Calculated properties

We ran RPBE on the vacancy–nitrogen complex (V_Ta–N_i) in ditantalum silicide (Ta2Si) (I4/mcm) (remark: not checked against measurements) and found that its ΔEf relative to the most stable N site (Ta-rich limit set by E_f = 0 for a native defect) is 3.53 eV, its ΔEf relative to the most stable N site (Si-rich limit set by E_f = 0 for a native defect) is 1.13 eV and its formation energy relative to the most stable N site, at the midpoint of the chemical potential range is 2.09 eV.